Calculated properties

Within hybrid DFT (HSE06), La₆UO₁₂ in R-3, #148 is found to have a computed E_gap of 3.74 eV.

Within r2SCAN shifted to the HSE06 gap, CaMgZnF₆ in P-31c, #163 is found to have a long-wavelength limit of the optical refractive index n_∞ of 1.42, a high-frequency dielectric constant of 2.02, a n at 589 nm of 1.43, a birefringence in the long-wavelength limit of 0.010, a Δn(589 nm) of 0.010 and an Abbe coefficient of 110.